{"compound": "Y2In5Sn", "space_group": "Pbam", "system": "neutral O interstitial, 32-atom cell, from the pure elements", "method": "r²SCAN", "formation energy [eV]": -2.4}
{"compound": "AuCu", "space_group": "Pmma", "system": "neutral Au-on-Cu antisite, 32-atom cell, Cu-rich", "method": "PET-MAD-S 1.6 (machine-learned potential)", "remark": "doubtful: it relaxed to a cell whose proportions differ from the given one's by over 8%", "formation energy [eV]": 0.6}